DFT results

Within r2SCAN+rVV10, tetragonal (P42/nmc) HfO2 with La on 6.25% of the cation sites and compensating vacancies on 1.56% of the O sites (clamped to the polar phase's (111) plane at +3% biaxial strain, in its own lowest orientation, one quasi-random Hf30La2O63 cell) (remark: the tetragonal cell is distorted, and is tetragonal only on average) is found to have a mean Born effective charge of La of 4.21 e, a mean Born effective charge of Hf of 5.16 e and a mean Born effective charge of O of -2.59 e.